{"compound": "trigonal MgZnO2", "space_group": "P3m1, No. 156", "system": "-2% strain applied along the [0001] axis", "method": "rigid-ion Morse (force field)", "lowest ω_opt(Γ) (< 0 if imaginary) [cm-1]": 144.4}
{"compound": "plumbous iodide (PbI2)", "system": "ultrathin sheet, +1% equibiaxial in-plane strain", "method": "TPSS", "lowest ω_opt(Γ) (< 0 if imaginary) [cm-1]": 56.05}
{"compound": "B11 TiAg", "space_group": "P4/nmm, No. 129", "system": "-0.75% strain applied along the [100] axis", "method": "EAM (force field)", "lowest ω_opt(Γ) (< 0 if imaginary) [cm-1]": 83.32}
{"compound": "rhombohedral HgSbS2", "space_group": "R-3m, No. 166", "method": "PET-OMat-S (machine-learned potential)", "lowest ω_opt(Γ) (< 0 if imaginary) [cm-1]": 47.93}
{"compound": "tetragonal Re2SeMoO12", "space_group": "P4mm, No. 99", "method": "SevenNet-0 (machine-learned potential)", "lowest ω_opt(Γ) (< 0 if imaginary) [cm-1]": -393.9}
{"compound": "trigonal Ti4W2CN", "space_group": "P-3m1, No. 164", "method": "SevenNet-0 (machine-learned potential)", "lowest ω_opt(Γ) (< 0 if imaginary) [cm-1]": 40.75}
{"compound": "triclinic Al7As3PSb3", "space_group": "P1, No. 1", "method": "PET-OMat-S+D3(BJ) (machine-learned potential)", "lowest ω_opt(Γ) (< 0 if imaginary) [cm-1]": 76.44}
{"compound": "HfTe2", "space_group": "P-3m1", "system": "-1.2% uniaxial strain along [0001]", "method": "rev-vdW-DF2", "lowest ω_opt(Γ) (< 0 if imaginary) [cm-1]": 91.49}
{"compound": "orthorhombic Sr2LaNbO6", "space_group": "Amm2, No. 38", "method": "MACE-MPA-0 (machine-learned potential)", "lowest ω_opt(Γ) (< 0 if imaginary) [cm-1]": -86.36}
{"compound": "trigonal K2Sn2PSb", "space_group": "P3m1, No. 156", "method": "PET-MAD-S 1.6 (machine-learned potential)", "lowest ω_opt(Γ) (< 0 if imaginary) [cm-1]": 40.99}
{"compound": "Ta2S5", "space_group": "I4/mmm", "method": "MACE-MPA-0 (machine-learned potential)", "lowest ω_opt(Γ) (< 0 if imaginary) [cm-1]": -96.86}
{"compound": "naquite (iron monosilicide)", "method": "SevenNet-0 (machine-learned potential)", "lowest ω_opt(Γ) (< 0 if imaginary) [cm-1]": 111.4}